[r²SCAN] Cu2Al (Cmcm): imaginary part of the interband dielectric function at 0.5 eV = 30, imaginary part of the interband dielectric function at 0.75 eV = 27, imaginary part of the interband dielectric function at 1 eV = 37, imaginary part of the interband dielectric function at 1.25 eV = 17, imaginary part of the interband dielectric function at 1.5 eV = 9.3, imaginary part of the interband dielectric function at 2 eV = 7.4
[r²SCAN] K2Sn(NH2)6 (R-3): C11 = 17.8 GPa, C12 = 6.8 GPa, C13 = 11.7 GPa, C33 = 44.5 GPa, C44 = 9.0 GPa, C14 = 2.2 GPa
[r²SCAN] TiCo2Pt (P4/mmm): spectral reflectance R(λ) at 450 nm = 62 %, spectral reflectance R(λ) at 550 nm = 67 %, spectral reflectance R(λ) at 633 nm = 66 %, spectral reflectance R(λ) at 650 nm = 65 %
[r²SCAN+rVV10] Rb2PtI4Cl2 (C2/m): unsigned quadrupole coupling constant (QCC) of I = 1349 MHz, highest nuclear quadrupole resonance frequency of iodine = 405 MHz, electric field gradient V_zz at Cl = 26.7 ×10²¹ V/m², (V_xx − V_yy)/V_zz at the Cl site = 0.01, unsigned quadrupole coupling constant (QCC) of Cl = 52.7 MHz, highest nuclear quadrupole resonance frequency of chlorine = 26.4 MHz
[r²SCAN] YRu (Pm-3m): C11 = 218 GPa, C12 = 69.4 GPa, C44 = 38.5 GPa
[r²SCAN+rVV10] As2Se2Cl (P-1): d_NN(As–Cl) = 2.23 angstrom, d_NN(As–Se) = 2.37 angstrom
[r²SCAN] W2Rh9Cu (P4/mmm): imaginary part of the interband dielectric function at 0.5 eV = 62, imaginary part of the interband dielectric function at 0.75 eV = 65, imaginary part of the interband dielectric function at 1 eV = 72, imaginary part of the interband dielectric function at 1.25 eV = 67, imaginary part of the interband dielectric function at 1.5 eV = 58, imaginary part of the interband dielectric function at 2 eV = 53
[r²SCAN] Ta2NbW3Mo6 (Immm): Ta 5d partial density of states at the Fermi level per eV per Ta atom = 0.24, Nb 4d partial density of states at the Fermi level per eV per Nb atom = 0.25, W 5d partial density of states at the Fermi level per eV per W atom = 0.33, Mo 4d partial density of states at the Fermi level per eV per Mo atom = 0.48